Simulation summary

PBEsol predicts that a single Mo adatom on TiN(111) with 1 ML of O occupying the sites of the next N layer (no reaction with the surface) (remark: the same calculation in r2SCAN+rVV10 missed its lab check; an idealized termination) has an E$_{bind}$ vs. free atom (> 0 if bound) of 3.99 eV. scalar-relativistic Hartree-Fock predicts that an isolated pair of neutral Xe and Pt atoms (lowest electronic state found, spin-unrestricted) (remark: unlike r2SCAN's) has a difference between the numbers of majority- and minority-spin electrons at 0.6 Å of 4, a difference between the numbers of majority- and minority-spin electrons at 0.7 Å of 2 and a difference between the numbers of majority- and minority-spin electrons at 1 Å of 2. transition-state theory on optB88-vdW//r²SCAN+rVV10 (no better than guessing on published processes) gives the initial uptake of bis(ethylcyclopentadienyl)ruthenium after the inhibitor (dimethylamino)trimethylsilane (100 Pa; a layer with a one-molecule gap in each cell wherever it stays, which leaves bare Al2O3 with none) on bare Ru(0001) versus bare amorphous Al2O3 (precursor at 10 Pa) (remark: r2SCAN+rVV10 missed its lab check on sticking probabilities; first steps on ideal surfaces, not a film's selectivity; one patch of a glass that a learned potential made; the limits are for a further step that takes 1 s or no time; this approach missed its lab check on selectivity; uptake on Ru(0001) may be too high; uptake on bare Al2O3 may be too high) a lower limit of log10 of the uptake rate on Ru(0001) over that on bare Al2O3 (250 °C) of 0.0, a lower limit of log10 of the uptake rate on Ru(0001) over that on bare Al2O3 (350 °C) of 8.0, a upper limit of log10 of the uptake rate on Ru(0001) over that on bare Al2O3 (250 °C) of 17.4 and a upper limit of log10 of the uptake rate on Ru(0001) over that on bare Al2O3 (350 °C) of 17.4. B2GP-PLYP-D3(BJ)//ωB97X-D3(BJ) predicts that the gas-phase ion-pair formation e⁻ + SeH(OEt) → SeH⁻ + OEt⁺ (rearranged) + e⁻ (remark: not checked against measurements) has a 0 K thermochemical threshold energy of 6.35 eV. PBEsol ΔSCF on r²SCAN geometries predicts that a Si atom occupying a Hf lattice site next to an Al atom occupying a Zr lattice site ($\mathrm{Si_{Hf}}$–$\mathrm{Al_{Zr}}$) in HfO$_{4}$Zr (space group No. 7) (polar orthorhombic phase, Hf and Zr in alternate (001) planes, charge -1, atom: Si with 5 O at 1.72 to 1.87 Å, part of the defect) (remark: such values missed their lab check; the frozen core may make Si's shifts 10 to 20% too large) has a ΔE$_{B}$(Si 2p) relative to Si_Hf (q = 0) of -0.22 eV. HSE06-D3(BJ)//r²SCAN+rVV10 gives tetrakis(dimethylamido)hafnium adsorbed on a full inhibitor layer of benzotriazole (bound by benzotriazole + NH2* → C6H4N3* + NH3; 3.4 per nm²) on a-Si$_{3}$N$_{4}$ surface bearing 4.3 NH$_{2}$ groups and 4.3 NH groups per nm² (supercell area of 1.16 nm²) (remark: not checked against measurements; one patch of a glass that a learned potential made; the slab has a lower form) a molecular E$_{ads}$, negative for exothermic adsorption of -0.75 eV. r2SCAN gives an In atom (bonded to 6 O; 3.88 Å from the defect) at an O vacancy holding two H (charge +2; as one H on metal and a hydroxyl; the missing O was bonded to 1 In and 3 Zn; nearest metals Zn at 1.7 Å, Zn at 2.2 Å, Zn at 2.2 Å, In at 2.5 Å and Zn at 3.0 Å) in amorphous In-Ga-Zn oxide (In:Ga:Zn = 2:1:3) (remark: such values missed their lab check, which had only other elements; a learned potential made the glass) a ¹¹⁵In NQCC (C_Q) of 294 MHz and a quadrupolar asymmetry of 0.67. r2SCAN predicts that GaLuPt (space group No. 62) (b is the shortest and c the longest lattice vector) has a lattice parameter along the a axis of 6.719 angstrom, a lattice parameter b of 4.372 angstrom and a unit-cell parameter c of 7.577 angstrom. optB88-vdW//r²SCAN+rVV10 gives the reaction Si-H* + PH2(tBu) → Si-PH(tBu)* + H2 (PH2(tBu) = (tert-butyl)phosphine) on dimerized Si(100)-(2×1) surface saturated with one H atom per dimer atom (supercell area of 1.18 nm²) (remark: not checked against measurements) an E(separated products) − E(separated reactants) of -0.49 eV. LC-ωPBE-D3(BJ)/SMD//B3LYP-D4 gives the aqueous cleavage of the Si-Si bond of SiH2(SiH3)-SiH3 (a cluster model of silicon) by water (3 further explicit waters, in pure water, an alternative to the lowest path found, direct path with no adduct) (remark: this method missed its lab check) a Gibbs free energy barrier at 25 °C (largest rise from the reactants or any preceding minimum) of 149.0 kJ/mol. r2SCAN predicts that tin-doped InP (F-43m) with a dopant concentration of 3.1×10²⁰ atoms/cm³ (1.56% of the indium replaced) (without spin-orbit coupling, r2SCAN+rVV10 cell size and shape kept as before doping, periodically spaced neutral dopants) (remark: not checked against measurements; the band is ill-defined at some k-points; the Fermi level is uncertain; the sampled k-points may miss some valleys) has an E$_{F}$ − E$_{C}$ of 0.852 eV. r²SCAN + Landauer transport predicts that the (33$\bar{6}$2) twin–matrix interface in TaN (structure type WC) (remark: this method missed its lab check on pure metals' clean boundaries; sensitive to the cell, as the crystal has few channels) has an areal resistance of 50.9 fΩ m², an electron reflection coefficient R (mean) of 63.3 % and a Landauer conductance per unit cross-sectional area of 0.01243 ×10¹⁵ S/m².